First-principles data

Calculations on CH3C(CH3)NH(a) → CH3C(CH3)N(a) + H(a) on the Mo(321) facet with RPBE//rev-vdW-DF2 yield an Ea from the adsorbed reactant of 1.10 eV and an apparent activation energy relative to the gas-phase reactant of -0.32 eV.
With rev-vdW-DF2, we obtain for the reaction Ru(cod)(CO)3* → Ru(cod)(CO)2* + CO* on Ru(0001) (cod: 1,5-cyclooctadiene) (remark: this method missed its lab check; a ligand is bound by another atom than usual; the saddle is mainly another motion than the bond's breaking) an Ea from the adsorbed reactant of 0.06 eV.
With r2SCAN+rVV10//rev-vdW-DF2, we obtain for the reaction Mo(N(CH3)2)* → Mo(CH3NCH2)* + H* on Si-terminated tetragonal MoSi2(112) (remark: the same calculation in rev-vdW-DF2 missed its lab check; the barrier may be too low, as DFT didn't follow the whole path) an Ea from the adsorbed reactant of 0.51 eV.
With r2SCAN+rVV10//rev-vdW-DF2, we obtain for the surface reaction AlHF2_ads → AlF2_ads + H_ads on CoAl(110), Al/Co termination (remark: the same calculation in rev-vdW-DF2 missed its lab check; the slab's lower magnetic state isn't used) an Ea from the adsorbed reactant of 0.04 eV and an apparent activation energy relative to the gas-phase reactant of -3.01 eV.
Calculations on OH_ads → H_ads + O_ads on O-precovered Rh(211), with 7.5 × 10^14 O atoms/cm² already on the surface (1.07 nm² cell) with optB88-vdW//rev-vdW-DF2 (remark: the same calculation in rev-vdW-DF2 missed its lab check on clean surfaces' barriers) yield an Ea from the adsorbed reactant of 1.29 eV, an Ea,rev (from separately adsorbed products) of 0.37 eV and a coverage-induced shift of the transition-state energy from its clean-surface value, both relative to the gas phase of 0.80 eV.
Calculations on the reaction CH3C(CH3)OH* → CH3C(CH2)OH* + H* on Co(0001) with rev-vdW-DF2 (remark: this method missed its lab check) yield an Ea from the adsorbed reactant of 0.42 eV.
With rev-vdW-DF2, we obtain for the reaction SiN(C(CH3)(NCH3))(CH3)* → Me-amd* + Si* on Ni/Si-terminated NiSi(111) (Me-amd: N,N'-dimethylacetamidinate) (remark: this method missed its lab check; the surface itself rearranges) an Ea from the adsorbed reactant of 0.66 eV.
Calculations on CHNH2(a) → CNH2(a) + H(a) on the Cu(111) facet with optB88-vdW//rev-vdW-DF2 (remark: the same calculation in rev-vdW-DF2 missed its lab check) yield an Ea from the adsorbed reactant of 0.90 eV.